Calculated properties

Crystal & Symmetry & System & Theory & Remark & Transverse orbital magnetoresistance Δρ/ρ (averaged over three axes, with field times mean free path at 100 T nm) [%] & Transverse orbital magnetoresistance Δρ/ρ (averaged over three axes, with field times mean free path at 1000 T nm) [%] & Longitudinal orbital magnetoresistance Δρ/ρ (averaged over three axes, with field times mean free path at 100 T nm) [%] & Longitudinal orbital magnetoresistance Δρ/ρ (averaged over three axes, with field times mean free path at 1000 T nm) [%] \\
\hline
Zr$_5$Al$_4$ & P6$_3$/mcm, no. 193 & r2SCAN structure & r2SCAN + Boltzmann transport with a constant mean free path & not checked against measurements & 3.3 & 51 & 1.5 & 19 \\
LaSn$_2$ & Cmmm, no. 65 & r2SCAN structure, axes a < c < b & r2SCAN + Boltzmann transport with a constant mean free path & not checked against measurements & 2.8 & 54 & 1.3 & 17 \\
La$_7$Rh$_3$ & P6$_3$mc, no. 186 & r2SCAN structure & HSE06 + Boltzmann transport with a constant mean free path & not checked against measurements & 6.6 & 130 & 2.4 & 32 \\
β1-Cu$_3$Al & - & r2SCAN structure & PBEsol + Boltzmann transport with a constant mean free path & not checked against measurements; the lattice has imaginary phonons at 295 K in one or more functionals & 0.74 & 17 & 0.27 & 7.8 \\
CaRh$_2$Si$_2$ & I4/mmm, no. 139 & r2SCAN structure & r2SCAN+SOC + Boltzmann transport with a constant mean free path & not checked against measurements & 0.55 & 16 & 0.15 & 7.8 \\
NiRhP & P-62m & r2SCAN structure & PBEsol + Boltzmann transport with a constant mean free path & not checked against measurements & 0.92 & 39 & 0.16 & 4.2 \\
Zr$_2$SbP & P6$_3$/mmc, no. 194 & r2SCAN structure & HSE06 + Boltzmann transport with a constant mean free path & not checked against measurements & 4.7 & 120 & 2.8 & 34 \\
half-Heusler NiZnSb & - & r2SCAN structure & LAK + Boltzmann transport with a constant mean free path & not checked against measurements & 0.58 & 18 & 0.54 & 16 \\
LaPt$_4$In & F-43m, no. 216 & r2SCAN structure & PBEsol + Boltzmann transport with a constant mean free path & not checked against measurements & 0.89 & 40 & 0.62 & 32 \\
BaTaSe$_3$ & P6$_3$/mmc, no. 194 & r2SCAN structure & r2SCAN + Boltzmann transport with a constant mean free path & not checked against measurements; without dispersion, so weakly bound layers or chains may lie too far apart & 0.53 & 26 & 0.096 & 4.5 \\
PtTl$_2$ & I4/mcm, no. 140 & r2SCAN structure & r2SCAN + Boltzmann transport with a constant mean free path & not checked against measurements & 2.9 & 76 & 1.6 & 23 \\
Cu3Au-type ScPt$_3$ & - & r2SCAN structure & HSE06 + Boltzmann transport with a constant mean free path & not checked against measurements & 0.91 & 27 & 0.67 & 24 \\
YPdIn & P-62m, no. 189 & r2SCAN structure & PBEsol + Boltzmann transport with a constant mean free path & not checked against measurements & 3.3 & 61 & 1.5 & 21 \\
Zr$_3$Te & I-4, no. 82 & r2SCAN structure & HSE06 + Boltzmann transport with a constant mean free path & not checked against measurements & 2.9 & 85 & 1.3 & 20 \\
Ni$_2$HfGa & Fm-3m, no. 225 & r2SCAN structure & r2SCAN + Boltzmann transport with a constant mean free path & not checked against measurements & 1.4 & 40 & 0.91 & 15 \\
ThCr2Si2-type SrPd$_2$Sb$_2$ & - & r2SCAN structure & r2SCAN+SOC + Boltzmann transport with a constant mean free path & not checked against measurements & 0.66 & 23 & 0.20 & 8.0 \\